Crystal; Symmetry; System; Functional; Result
HfZr₄Zn; #123; -; PET-MAD-S 1.6 (machine-learned potential); "shear modulus (Hill average) 29.92 GPa; Young's modulus (Hill average) 80.13 GPa; elastic constant C11 127.9 GPa; elastic constant C12 47.73 GPa; elastic constant C13 75.44 GPa; elastic constant C33 93.84 GPa"
B1 indium mononitride; -; uniaxial strain ∥ [111]: -1%; PET-OMAD-S (machine-learned potential); "energy relative to the unstrained cell 1.172 meV/atom; uniaxial stress, positive in tension -2.952 GPa"